Formula, Space group, Case, Functional, Result
IrCu2O5, C2/c, -, PBEsol+DMFT, largest local d moment surviving at long times in the paramagnet 0.346 μB; highest instantaneous on-site magnetic moment of the d electrons 0.923 μB
orthorhombic Ni₇Cu₅, Pmm2, -, PBEsol+DMFT, largest local d moment surviving at long times in the paramagnet 0.297 μB; highest instantaneous on-site magnetic moment of the d electrons 1.016 μB; quasiparticle mass renormalisation 2.137
Hf5TiC3N3, P3m1, -, PBEsol+DMFT, largest local d moment surviving at long times in the paramagnet 0.077 μB; highest instantaneous on-site magnetic moment of the d electrons 1.476 μB
NaFeF3, Pnma, -, PBEsol+DMFT, largest local d moment surviving at long times in the paramagnet 3.919 μB; highest instantaneous on-site magnetic moment of the d electrons 3.928 μB
monoclinic Hf₂WTiTe₈, C2/m, -, PBEsol+DMFT, largest local d moment surviving at long times in the paramagnet 0.101 μB; highest instantaneous on-site magnetic moment of the d electrons 1.566 μB; quasiparticle mass renormalisation 1.028
tetragonal FeCoAl₂, P4/mmm, "Ge replacing Al (GeAl), site fraction 1/16", PBEsol+DMFT, largest local d moment surviving at long times in the paramagnet 0.442 μB; highest instantaneous on-site magnetic moment of the d electrons 1.672 μB
monoclinic Fe₅Ga, C2/m, -, PBEsol+DMFT, largest local d moment surviving at long times in the paramagnet 1.972 μB; highest instantaneous on-site magnetic moment of the d electrons 2.428 μB
D019 WIr₃, -, "Co replacing W (CoW), site fraction 1/6", PBEsol+DMFT, largest local d moment surviving at long times in the paramagnet 1.484 μB; highest instantaneous on-site magnetic moment of the d electrons 1.853 μB